Computed values

Compound  Case  Functional  Remark  Result
amorphous In-Ga-Zn oxide (In:Ga:Zn = 3:2:1)  metal with a share of the trapped electrons at interstitial H (charge -1; with two electrons trapped on metals)  r2SCAN ΔSCF  not checked against measurements; a learned potential made the glass; most sites may ionize in a larger cell; some sites aren't minima in HSE06; some sites include a lasting rearrangement of the glass; most sites are probably less stable than at charge +1  Ga 2p ΔBE spread (1σ over the 5 selected sites that are Ga) 0.35 eV
amorphous Ga-Zn mixed oxide with a molar Ga-to-Zn ratio of 1:1  metal atom (of those within 4 Å) whose 1s level changes most at interstitial H (charge +1)  r2SCAN ΔSCF  not checked against measurements; a learned potential made the glass; some sites include a lasting rearrangement of the glass  Ga 2p ΔBE spread (1σ over the 18 selected sites that are Ga) 0.29 eV; Zn 2p ΔBE spread (1σ over the 14 selected sites that are Zn) 0.38 eV